DFT-r2SCAN predicts that ordered Cs3Ta0.5Nb0.5Se4 (#215) (constrained to the Cs6TaNbPo8 lattice) has a theoretical bandgap energy of 2.41 eV.

r²SCAN+rVV10 gives MoMnNi6 (P-6m2) a theoretical bandgap energy of 0.00 eV.

QSGW gives ZrAl2SrO6 (#155) (constrained to the BaAl2ZrO6 lattice) a theoretical bandgap energy of 6.34 eV.

DFT-r2SCAN predicts that Ni8N (#225) (non-spin-polarized) has a theoretical bandgap energy of 0.00 eV.

DFT-HSE06 gives Pb2HgBa4 (#166) (constrained to the Sr4HgPb2 lattice) a theoretical bandgap energy of 0.27 eV.

evGW0@PBEsol gives ScGe2SbTe5 (P3m1) (+1% biaxial strain in the (0001) plane) a theoretical bandgap energy of 0.66 eV.

DFT-HSE06 gives PbSn3MgSe5 (#8) a theoretical bandgap energy of 0.43 eV.

BEEF-vdW gives Cr2MoSe4Te2 (P3m1) (at 1.5 GPa) (remark: not the ground state; doubtful) a theoretical bandgap energy of 0.00 eV.